First-principles data

Calculations on the transition state for gas-phase oxidative addition of Si₂H₆ to Pt(CH₂CHCH₂)₂ to give Pt(CH₂CHCH₂)₂(SiH₃)₂ (singlet path) with ωB97X-D3(BJ) yield an imaginary frequency magnitude of 194 1/cm and a sum of Hirshfeld charges on the atoms of the first reactant of 0.25 e. Calculations on Nb on Hf's site next to a vacancy of O in monoclinic HfO2 (P21/c) (on the O site with 3 Hf neighbours at a mean 2.08 Å, net spin 1 μB at charge +2 and 0 μB at charge +1) with HISS yield a total mass-weighted distortion ΔQ (+2/+1) of 4.15 amu^½ Å and a largest atom displacement on changing charge state, +2/+1 of 0.18 Å. Calculations on isomerization of the cyclic adsorbate cyclo[CCCH₂CH₂CH(O)CH]* to ring-opened CCH₂CH₂CH(O)CHC* on W(110) with RPBE//rev-vdW-DF2 yield an activation energy (E_a) relative to the adsorbed reactant state of 0.89 eV. Calculations on Pca2₁ HfO₂ with 6.25% Y on cation sites, compensated by vacancies on 1.56% of O sites ((111) film at -3% biaxial strain, one quasi-random Hf30Y2O63 cell) with r2SCAN+rVV10 (remark: not checked against measurements) yield an a of 5.172 Å, a b of 4.984 Å and a c of 5.038 Å.